Simulation summary

Formula, Symmetry, System, Functional, Result, lab value
AcRuCoO6, P-31c, -, r2SCAN, density 6.804 g/cm³; mean distance to the nearest neighbour 1.952 Å; lattice constant a 5.065 Å; lattice constant c 10.61 Å, -
LiZr2Mo, P4/mmm, -, r2SCAN, density 5.838 g/cm³; mean distance to the nearest neighbour 2.911 Å; lattice constant a 3.357 Å; lattice constant c 7.202 Å; mean distance from the Li site to its 14 nearest neighbours 3.265 Å, -
Al2BCNb4, #149, -, r2SCAN, density 6.249 g/cm³; mean distance to the nearest neighbour 2.361 Å; lattice constant a 5.435 Å; lattice constant c 13.97 Å; mean distance from the Al site to its 12 nearest neighbours 3.007 Å, -
rhombohedral S, R-3, -0.75% biaxial strain in the (11-20) plane, HSE06+D3, density 2.071 g/cm³; mean distance to the nearest neighbour 2.044 Å; shortest distance from S to its first shell of neighbours 2.044 Å; longest distance from S to its first shell of neighbours 2.044 Å, "unstrained S (epsilon rhombohedral (S6 rings), R-3): density = 2.14 g/cm³"
Cl2MnN3SSe, #2, -, r2SCAN+rVV10, density 3.117 g/cm³; mean distance to the nearest neighbour 1.803 Å; lattice constant a 5.623 Å; lattice constant b 7.072 Å; lattice constant c 7.872 Å; mean distance from the Mn site to its 2 nearest neighbours 1.827 Å, -
sulvanite-type copper vanadium selenide, -, started as P-43m, r2SCAN, density 5.313 g/cm³; mean distance to the nearest neighbour 2.366 Å; lattice constant a 5.585 Å; shortest distance from Cu to another atom 2.396 Å, a = 5.569 Å (sulvanite type)
CoHf2Mg, #216, -, PBEsol, density 10.51 g/cm³; mean distance to the nearest neighbour 2.827 Å; lattice constant a 6.528 Å; mean distance from the Hf site to its 8 nearest neighbours 2.827 Å, -
ScTi2AlO6, R3, -, r2SCAN, density 4.229 g/cm³; mean distance to the nearest neighbour 1.957 Å; lattice constant a 5.114 Å; lattice constant c 13.71 Å; mean distance from the Al site to its 6 nearest neighbours 1.933 Å, -
Co7Pd2, #162, -, r2SCAN, density 9.712 g/cm³; mean distance to the nearest neighbour 2.472 Å; lattice constant a 4.450 Å; lattice constant c 6.234 Å; mean distance from the Co site to its 12 nearest neighbours 2.553 Å, -
Cl6NiRa, #166, -, r2SCAN, density 4.111 g/cm³; mean distance to the nearest neighbour 2.363 Å; lattice constant a 9.307 Å; lattice constant c 8.035 Å; mean distance from the Ni site to its 6 nearest neighbours 2.234 Å, -
As7BGa6, #160, -, r2SCAN, density 5.259 g/cm³; mean distance to the nearest neighbour 2.368 Å; lattice constant a 3.930 Å; lattice constant c 67.53 Å; mean distance from the Ga site to its 4 nearest neighbours 2.430 Å, -
As5Ba4Sn2, #10, -, r2SCAN, density 5.499 g/cm³; mean distance to the nearest neighbour 2.908 Å; lattice constant a 8.490 Å; lattice constant b 4.697 Å; lattice constant c 8.799 Å; β of the conventional cell 91.94 °, -